Simulation summary

tetragonal LiBa3Sc2GaAs2O5 (1 0 3) surface [I-4m2]
functional: r²SCAN
remark: may be polar
surface energy: 0.87 J/m²

tetragonal ZnPtS2 (1 1 4) surface [P4_2/mmc]
functional: r²SCAN
surface energy: 0.80 J/m²

cubic SnPo (2 2 1) surface [Fm-3m]
functional: r²SCAN+rVV10
surface energy: 0.43 J/m²

monoclinic Ti3CrCo4Si4 (1 1 2) surface [Pm]
functional: PBEsol
surface energy: 2.57 J/m²

tetragonal Na4CdOF4 (1 1 0) surface [I4/mmm]
functional: r²SCAN
surface energy: 0.45 J/m²

trigonal Li2Ca2NdYF12 (01-12) surface [P3]
functional: r²SCAN
surface energy: 0.72 J/m²

orthorhombic Mn4Ni3Al (1 1 2) surface [Imm2]
functional: r²SCAN
surface energy: 2.00 J/m²

orthorhombic Co2Pd14S7 (2 1 0) surface [Fmm2]
functional: PBEsol
surface energy: 1.20 J/m²

rhombohedral LaAgFe2O6 (02-21) surface [R32]
functional: r²SCAN
surface energy: 0.96 J/m²

Fr4SnTe4 [P-421c], (101) surface
functional: r²SCAN+rVV10
surface energy: 0.18 J/m²

rutile MgF2 (1 1 0) surface
functional: r²SCAN
surface energy: 0.78 J/m²

cubic Cs2S (1 1 1) surface [Fm-3m]
functional: r²SCAN
surface energy: 0.15 J/m²

orthorhombic CaSiO3 (1 3 0) surface [Imma], same facet, different termination
functional: r²SCAN
surface energy: 1.03 J/m²

BaSb2Te4 [Pnma], (102) surface
functional: r²SCAN
remark: perhaps lowered by a distortion
surface energy: 0.27 J/m²

rhombohedral InCr2W2O3F9 (11-23) surface [R32]
functional: r²SCAN+U
remark: may be polar
surface energy: 0.99 J/m²

monoclinic V4Rh (3 1 0) surface [C2/m]
functional: r²SCAN
surface energy: 2.85 J/m²

CsCl-type CsAu [Pm-3m], (110) surface
functional: r²SCAN
surface energy: 0.19 J/m²

tetragonal MnGe (1 1 0) surface [P4/mmm]
functional: r²SCAN
surface energy: 0.81 J/m²

tetragonal GaGe2As (1 1 2) surface [I-42d]
functional: r²SCAN+rVV10
surface energy: 0.85 J/m²

cubic PaRu3B (2 2 1) surface [Pm-3m]
functional: r²SCAN
surface energy: 2.69 J/m²

orthorhombic Ni2GaAs (1 1 1) surface [Pmn2_1], spin polarisation off
functional: r²SCAN
surface energy: 1.32 J/m²

cubic Rh2As (3 3 1) surface [Fm-3m]
functional: r²SCAN
surface energy: 1.70 J/m²

trigonal Th2Fe9Si (01-11) surface [P3m1]
functional: r²SCAN
surface energy: 1.94 J/m²

HBO2 [P32], (11-20) surface
functional: r²SCAN+rVV10
surface energy: 0.38 J/m²

tetragonal Ti7Mn8Sn5 (1 1 0) surface [P4/m]
functional: r²SCAN
surface energy: 1.74 J/m²

barium monoferrite (BaFe2S4) [I4/m], (110) surface
functional: r²SCAN
remark: perhaps lowered by a distortion
surface energy: 0.34 J/m²

pyrite-type MgTe2 (3 0 2) surface
functional: r²SCAN
surface energy: 0.42 J/m²

rhombohedral BaBiPdNbO6 (0001) surface [R3]
functional: r²SCAN
surface energy: 0.59 J/m²

monoclinic Cu3ZnTe4 (0 1 0) surface [Cm]
functional: r²SCAN+rVV10
surface energy: 0.50 J/m²

orthorhombic Ti3BO (0 1 1) surface [Pnma]
functional: PBEsol
surface energy: 2.69 J/m²

rhombohedral Li2Hf2IrPtAlSn (0001) surface [R3m]
functional: r²SCAN
remark: may be polar
surface energy: 1.64 J/m²

CsEu2F7 [C2/m], (100) surface
functional: r²SCAN+rVV10
remark: perhaps lowered by a distortion
surface energy: 0.51 J/m²